{"compound": "InGaZnO4 in the amorphous state", "system": "O atom (bonded to 1 In, 1 Ga and 1 Zn; 3.47 Å from the defect) at an O vacancy holding one H (charge -1; as H on metal; the missing O was bonded to 2 In and 2 Zn; nearest metals In at 2.0 Å, Zn at 2.0 Å, In at 2.5 Å, Zn at 2.8 Å and Ga at 3.6 Å)", "method": "r2SCAN", "remark": "not checked against measurements; a learned potential made the glass; it may ionize in a larger cell; metals trap two of the electrons, and in HSE06 such forms are almost never as stable as charge +1; without the cell's charged background, about 0.2 eV higher per unit of positive charge; with the core hole its sign may differ", "O 1s binding energy shift without final-state effects, relative to the O average in the defect-free film [eV]": -0.14, "initial-state contribution to the O 1s binding energy shift, referenced to the same atom with no defect present [eV]": 0.10}